r2SCAN predicts that La2IrPdSi4 (space group Amm2) has an elastic modulus c44 of 67.7 GPa, an elastic modulus c55 of 64.9 GPa and an elastic modulus c66 of 47.0 GPa.
r2SCAN predicts that CoRh2IrAl4 (space group R-3m) has an elastic modulus c11 of 363 GPa, an elastic modulus c12 of 136 GPa, an elastic modulus c13 of 117 GPa, an elastic modulus c33 of 380 GPa, an elastic modulus c44 of 87.6 GPa and an elastic modulus c14 of -30.8 GPa.
r2SCAN+rVV10 predicts that La6As2Se3S (space group C2/m) has an elastic modulus c11 of 171 GPa, an elastic modulus c12 of 24.8 GPa, an elastic modulus c13 of 30.1 GPa, an elastic modulus c22 of 130 GPa, an elastic modulus c23 of 73.6 GPa and an elastic modulus c33 of 122 GPa.
r2SCAN predicts that La2CuTiO6 (space group P21/c) (remark: elastically unstable) has an elastic modulus c11 of 259 GPa, an elastic modulus c12 of 121 GPa, an elastic modulus c13 of 124 GPa, an elastic modulus c22 of 177 GPa, an elastic modulus c23 of 103 GPa and an elastic modulus c33 of 311 GPa.